Task: estimate the HSE06 result for a Pb substitutional on Sb in Hf6IrSb2 (space group P31m, no. 157) (1 in 6).
Answer: density of states N(E) averaged over approximately EF ± 0.4 eV 0.484 states/eV per atom

Task: estimate the MS-PBEl result for a Pb substitutional on Pd in CuFePdPt (space group I-4m2, no. 119) (1 in 8).
Answer: density of states N(E) averaged over approximately EF ± 0.4 eV 0.472 states/eV per atom, spin polarization P close to the Fermi level -41.44 % and maximum spin magnetic moment on a single atom 3.332 μ_B

Task: estimate the r²SCAN result for Mo substituting for Ti in TiIrRhIn (space group I-4m2) (1 in 8).
Answer: density of states N(E) averaged over approximately EF ± 0.4 eV 0.382 states/eV per atom, spin polarization P close to the Fermi level 13.92 % and maximum spin magnetic moment on a single atom 0.909 μ_B

Q: What does r²SCAN give for a Ge substitutional on Ga in Ag6GaZn (space group P4/mmm, no. 123) (1 in 4)?
A: The density of states N(E) averaged over approximately EF ± 0.4 eV is 0.293 states/eV per atom.

Task: estimate the HSE06 result for a S substitutional on C (site 2 of 2) in C3MoTi3 (space group Cmcm, no. 63) (1 in 12).
Answer: density of states N(E) averaged over approximately EF ± 0.4 eV 0.268 states/eV per atom

Q: What does r²SCAN give for a neutral Se vacancy defect (next to 3 Cu and 1 Si) in Cu2Se3Si (space group Imm2, no. 44) (30-atom cell)?
A: The density of states N(E) averaged over approximately EF ± 0.4 eV is 0.113 states/eV per atom.

Q: What does PBEsol give for a neutral As-on-Ca antisite in Ca2Pd3AgAs4 (space group P-4m2) (40-atom cell)?
A: The density of states N(E) averaged over approximately EF ± 0.4 eV is 0.353 states/eV per atom.

Task: estimate the HSE06 result for a neutral Si vacancy defect in CaPd5Si2Y (space group P4/mmm, no. 123) (36-atom cell).
Answer: density of states N(E) averaged over approximately EF ± 0.4 eV 0.361 states/eV per atom